Calculated properties

Calculations on substitutional Ga on the Ru site in amorphous Ru₇₂B₂₈ (averaged over sites) with PBEsol on r²SCAN geometries (remark: not checked against measurements; a learned potential made the glass) yield a substitutional defect formation energy (bulk Ga and bulk Ru reservoirs) of -0.38 eV.
With rev-vdW-DF2, we obtain for Sn substituting for one Si atom at a depth of 3.4 Å in Si/Ti-terminated TiSi(210) (a > c > b) (remark: this method missed its lab check on pure metals) a substitution energy referenced to solid α-Sn and solid Si of 2.00 eV and an energy of the impurity at this site relative to the same kind of site 5.0 Å deep (negative means more stable here) of 0.11 eV.
Calculations on Sc in place of one Ni atom 3.8 Å below the Ni-terminated δ-Ni2Si(100) surface (axes b < a < c) with r²SCAN+rVV10 on rescaled rev-vdW-DF2 geometries (remark: the same calculation in rev-vdW-DF2 missed its lab check on pure metals; the clean slab may be magnetic; a whole plane shifted sideways, so it may depend on the slab's size) yield a ΔE for host + Sc(s) → host with Sc replacing one Ni + Ni(s, ferromagnetic) of 0.94 eV.
With RPBE on r²SCAN geometries, we obtain for Re on Ru's site in amorphous Ru72B28 (mean over sites) (remark: not checked against measurements; a learned potential made the glass) a substitutional defect formation energy (bulk Re and bulk Ru reservoirs) of -0.12 eV.
Calculations on substitutional Hf on one Si site 0.4 Å below the Si-terminated ZrSi₂(021) surface (axis convention c < a < b) with r²SCAN+rVV10 on rescaled rev-vdW-DF2 geometries (remark: the same calculation in rev-vdW-DF2 missed its lab check on pure metals) yield a formation energy of substitutional Hf on the Si site (referenced to the elemental solids) of 1.71 eV and an energy of the impurity at this site relative to the same kind of site 5.3 Å deep (negative means more stable here) of -0.62 eV.
Calculations on substitutional H on one Al site 1.1 Å below the Al-terminated Al₃Ti(110) surface (including vacancy formation, with H sitting at the side of the vacancy) with r²SCAN+rVV10 on rescaled rev-vdW-DF2 geometries (remark: the same calculation in rev-vdW-DF2 missed its lab check on pure metals) yield an E_sub(H_Al), references ½ H₂ gas and solid Al of 1.87 eV and an energy of the impurity at this site relative to the same kind of site 4.0 Å deep (negative means more stable here) of -0.24 eV.
Calculations on substitutional Ag on the Ti site 1.3 Å below the Si-terminated C49-TiSi₂(021) surface (a < c < b, Ag relaxes away from the substitutional site) with rev-vdW-DF2 (remark: this method missed its lab check on pure metals; the real surface would probably be partly covered by its own adatoms) yield a formation energy of substitutional Ag on the Ti site (referenced to the elemental solids) of 2.51 eV and an energy of the impurity at this site relative to the same kind of site 4.5 Å deep (negative means more stable here) of -1.61 eV.
With rev-vdW-DF2, we obtain for substitutional Ta at a lattice site 3.4 Å below the ferromagnetic Ni(100) surface (remark: this method missed its lab check on pure metals) a ΔE for host + Ta(s) → host with Ta replacing one Ni + Ni(s, ferromagnetic) of -1.00 eV and an energy of the impurity at this site relative to the same kind of site 5.2 Å deep (negative means more stable here) of 0.01 eV.
Calculations on substitutional Ga on the Cu site in amorphous Cu₅₀Zr₅₀ (averaged over sites) with RPBE on r²SCAN geometries (remark: not checked against measurements; a learned potential made the glass) yield a substitutional defect formation energy (bulk Ga and bulk Cu reservoirs) of -0.69 eV.
Calculations on In-substituted hexagonal MoSi₂(101̄1) (one Mo site, 4.6 Å below the Si-terminated surface) with RPBE on rescaled rev-vdW-DF2 geometries (remark: the same calculation in rev-vdW-DF2 missed its lab check on pure metals) yield a substitutional incorporation energy (In source: gaseous InH₃ minus 3/2 H₂, Mo sink: crystalline Mo) of 2.96 eV.
Calculations on substitutional Rh replacing one Ti atom at a depth of 4.2 Å beneath the TiN(100) surface with rev-vdW-DF2 (remark: this method missed its lab check on pure metals) yield a formation energy of substitutional Rh on the Ti site (referenced to the elemental solids) of 5.79 eV.
Calculations on Hf on Ir's site in amorphous Ir45Ta55 (mean over sites) with RPBE on r²SCAN geometries (remark: not checked against measurements; a learned potential made the glass; only 2 sites gave a value) yield a substitutional defect formation energy (bulk Hf and bulk Ir reservoirs) of 0.90 eV.